Simulation summary

non-crystalline Al₂O₃ with 7.2 surface OH groups per square nanometer, reaction MoF6 → MoF5* + F* at a full inhibitor layer of ethanol (bound by EtOH + OH* → C2H5O* + H2O; 5.4 per nm²), less one molecule per cell,, 1.11 nm² cell by rev-vdW-DF2//r2SCAN+rVV10 (remark: not checked against measurements; one patch of a glass that a learned potential made; the slab has a lower form) => apparent barrier (transition state vs. separated reactants) 0.75 eV, ΔE‡ (from the adsorbed state) 1.46 eV, ETS(inhibited) − ETS(uninhibited), each at its best site 2.18 eV
hydrogenated amorphous silicon nitride (SiN:H) with 20% H (modelled as Si44N62H26), reaction Si-N + NH3 → Si-NH2 + H-N of one molecule with one Si-N bond, at one 1.72 Å bond picked as typical, with the attacked Si bonded to 4 N, and the leaving N to 3 Si at angles of 123° and 147° to the bond by rev-vdW-DF2 on r2SCAN+rVV10 geometries (remark: barely checked against measurements; the glass is a bond-switching model; other bonds change too; probably about 0.2 eV too low, to judge by coupled cluster on molecules; the attacked bond doesn't fully break) => transition-state energy relative to the gas-phase molecule and pristine glass 3.89 eV, activation barrier ΔE‡ referenced to the molecule's most stable precursor state at the bond 3.99 eV
non-crystalline SiO₂ with 4.1 surface OH groups per square nanometer, reaction [C6H5N]H* + MoO2Cl2 → [C6H5N]MoO2Cl* + HCl at a full inhibitor layer of aniline (bound by aniline + OH* → C6H6N* + H2O; 3.4 per nm²), 1.45 nm² cell by optB88-vdW//r2SCAN+rVV10 (remark: not checked against measurements; one patch of a glass that a learned potential made; the slab has a lower form) => apparent barrier (transition state vs. separated reactants) 0.99 eV, ΔE‡ (from the adsorbed state) 1.69 eV, ΔE, separated reactants → adsorbed products 0.60 eV, energy of the separated products relative to the separated reactants 0.55 eV
a-Si₃N₄ with 4.3 NH₂/nm² and 4.3 NH/nm², reaction [C2H3O2]* + Ru(chd)(CO)3 → [C2H3O2]Ru(chd)(CO)2* + CO (Ru(chd)(CO)3 = tricarbonyl(1,3-cyclohexadiene)ruthenium) at a full inhibitor layer of acetic acid (bound by AcOH + NH2* → C2H3O2* + NH3; 4.3 per nm²), less one molecule per cell,, 1.16 nm² cell by ωB97M-V//r2SCAN+rVV10 (remark: not checked against measurements; from a constrained structure, not a true saddle; its edge-sharing tetrahedra may be unusually reactive; one patch of a glass that a learned potential made; the slab has a lower form) => apparent barrier (transition state vs. separated reactants) 1.09 eV, ΔE‡ (from the adsorbed state) 1.98 eV
clean copper (111) surface, reaction Hf(NMe2)4 → Hf(NMe2)3* + NMe2* (Hf(NMe2)4 = tetrakis(dimethylamido)hafnium) at a full inhibitor layer of hexanethiol (bound by HexSH → C6H13S* + ½ H2; 6.1 per nm²), less one molecule per cell,, 1.48 nm² cell by r2SCAN+rVV10 (remark: not checked against measurements; a surface atom is drawn up, over an unknown barrier; from a constrained structure, not a true saddle; its electronic state is in doubt) => apparent barrier (transition state vs. separated reactants) 3.93 eV, ΔE‡ (from the adsorbed state) 4.50 eV
clean ruthenium (0001) surface, reaction Hf(MeCp)2Me(OMe) → Hf(MeCp)2(OMe)* + Me* (Hf(MeCp)2Me(OMe) = methoxo(methyl)bis(methylcyclopentadienyl)hafnium) at a full inhibitor layer of butanal (bound by butanal → C4H7O* + ½ H2; 3.8 per nm²), 1.57 nm² cell by r2SCAN+rVV10 (remark: not checked against measurements) => apparent barrier (transition state vs. separated reactants) 0.78 eV, ΔE‡ (from the adsorbed state) 1.63 eV, ETS(inhibited) − ETS(uninhibited), each at its best site 2.49 eV
clean molybdenum (110) surface, reaction MoCl5 → MoCl4* + Cl* at a full inhibitor layer of butyl(dimethylamino)dimethylsilane (bound by SiMe2(nBu)(NMe2) → SiC8H20N* + ½ H2; 2.0 per nm²), less one molecule per cell,, 1.54 nm² cell by rev-vdW-DF2//r2SCAN+rVV10 (remark: not checked against measurements; from a constrained structure, not a true saddle; its electronic state is in doubt) => apparent barrier (transition state vs. separated reactants) -6.18 eV, ΔE‡ (from the adsorbed state) 0.07 eV
non-crystalline HfO₂ with 6.7 surface OH groups per square nanometer, reaction O-H* + HfCl4 → O-HfCl3* + HCl at a full inhibitor layer of iodoethane (bound by EtI → C2H5* + I*; 1.7 per nm²), 1.19 nm² cell by HSE06-D3(BJ)//r2SCAN+rVV10 (remark: not checked against measurements; one patch of a glass that a learned potential made) => apparent barrier (transition state vs. separated reactants) -0.63 eV, ΔE‡ (from the adsorbed state) 1.28 eV, ETS(inhibited) − ETS(uninhibited), each at its best site 1.14 eV, ΔE, separated reactants → adsorbed products -0.83 eV, energy of the separated products relative to the separated reactants -0.72 eV
clean tungsten (110) surface, reaction [C4H10O3P]H* + Mo(NtBu)2(NMe2)2 → [C4H10O3P]Mo(NtBu)2(NMe2)* + HNMe2 (Mo(NtBu)2(NMe2)2 = bis(tert-butylimido)bis(dimethylamido)molybdenum) at a full inhibitor layer of butylphosphonic acid (bound by BuPO3H2 → PC4H10O3* + ½ H2; 5.4 per nm²), less one molecule per cell,, 1.48 nm² cell by r2SCAN+rVV10 (remark: not checked against measurements; from a constrained structure, not a true saddle; other bonds change too; the reference layer relaxed to a lower form; the top may be a constrained point on the way into the layer) => apparent barrier (transition state vs. separated reactants) 0.27 eV, ΔE‡ (from the adsorbed state) 0.95 eV
TiN (100), bare, reaction RuCp2 → C10H9Ru* + H* (by C-H scission, with the H going to the surface's N; RuCp2 = bis(cyclopentadienyl)ruthenium) at a full inhibitor layer of acetic acid (bound by AcOH → C2H3O2* + ½ H2; 5.6 per nm²), less one molecule per cell,, 1.78 nm² cell by rev-vdW-DF2//r2SCAN+rVV10 (remark: not checked against measurements) => apparent barrier (transition state vs. separated reactants) 0.97 eV, ΔE‡ (from the adsorbed state) 1.89 eV, ETS(inhibited) − ETS(uninhibited), each at its best site 0.55 eV, ΔE, separated reactants → adsorbed products 0.81 eV
phosphosilicate glass with one P to eight Si (modelled as Si32P4O74), reaction Si-O + H2 → Si-H + H-O of one molecule with one Si-O bond, at one 1.63 Å bond picked for a low transition state, with the attacked Si bonded to 4 O, and the leaving O to 2 Si at an angle of 132° to the bond by rev-vdW-DF2 on r2SCAN+rVV10 geometries (remark: barely checked against measurements; the glass is a bond-switching model; probably about 0.2 eV too low, to judge by coupled cluster on molecules) => transition-state energy relative to the gas-phase molecule and pristine glass 2.08 eV, activation barrier ΔE‡ referenced to the molecule's most stable precursor state at the bond 2.21 eV
Cu2O(100) with 5.6 bridging OH per nm² (a model of copper's native oxide), reaction Ru(cymene)(chd) → Ru(cymene)* + chd (with one of the surface's OH pulled off it and onto the Ru in the product's settled form; Ru(cymene)(chd) = (1,3-cyclohexadiene)(p-cymene)ruthenium), 1.43 nm² cell by optB88-vdW//r2SCAN+rVV10 (remark: r2SCAN+rVV10 missed its lab check on barriers; a higher saddle may lie on the way; a lower path may exist; the saddle may be that of another motion) => apparent barrier (transition state vs. separated reactants) 0.99 eV